First-principles data

When intermetallic TaAg3 (#221) (ε = +3% along [111], all other strain components zero) is calculated with DFT (PBE) (remark: doubtful), the energy relative to the unstrained cell is 7.877 meV/atom.

We ran DFT (PBEsol) on intermetallic IrPt2NiAl4 (#25) and found that its formation energy is -0.9 eV per atom.

When Cd4ZnHgTe6 (cadmium zinc mercury telluride) (#6) (ε = +2.25% along [010], all other strain components zero) is calculated with DFT (PBEsol) (remark: doubtful: the gap is so narrow that the bands may be inverted), the mean electron effective mass is 0.03 electron masses.

We ran DFT (PBEsol) on In5AlN4As2 (Cm) and found that its lowest optical phonon at the zone centre (negative if imaginary) is 60.12 cm⁻¹.

When HfSn2SiO8 (#65) is calculated with DFT (PBE), the volume is 12 Å³ per atom.

We ran r2SCAN+rVV10 on Pb2SnTiO6 (lead tin titanium oxide) (#99) and found that its mean electron effective mass is 0.49 electron masses.

We ran DFT (PBEsol) on In2AsSb (#115) and found that its volume is 25 Å³ per atom.

We ran PET-OMat-S (machine-learned potential) on Hf3ZrC2N2 (C2/m) (-1.2% biaxial strain in the (001) plane) and found that its energy relative to the unstrained cell is 5.963 meV/atom and its mean in-plane stress, positive in tension is -6.590 GPa.

When VPtTe4 (P2/m) (-3% biaxial strain in the (001) plane, other dimensions held) is calculated with DFT (PBE), the net magnetic moment is 0.3 μB per atom.

We ran PBE+D3(BJ) on WSnS3Te (#156) and found that its volume is 21 Å³ per atom.

When Cs3TaNb2O9 (cesium tantalum niobium oxide) (#99) is calculated with DFT (PBEsol), the formation energy is -2.6 eV per atom.

When TiSiO4 (#3) is calculated with AM05 (remark: doubtful), the mean electron effective mass is 5.49 electron masses.

When alpha-quartz GeO2 is calculated with revPBE (remark: doubtful), the hole mass (harmonic mean over directions) is 5.032 m_e.

When a 2D slab of PbO (lead oxide) (uniaxially strained in-plane by +6%, normal to a shortest lattice vector, remaining dimensions unchanged) is calculated with HSE06 hybrid DFT, the ionization potential is 5.0 eV.

We ran PET-OMat-S (machine-learned potential) on intermetallic Mo3Ru5 (#25) (biaxially strained by +3% in the (001) plane) and found that its energy relative to the unstrained cell is 35.95 meV/atom and its mean in-plane stress, positive in tension is 12.86 GPa.

When Ga4TeSe3 (#156) (uniaxial strain ∥ [1-100]: -1.5%) is calculated with PET-OMAD-S+D3(BJ) (machine-learned potential), the volume is 24 Å³ per atom.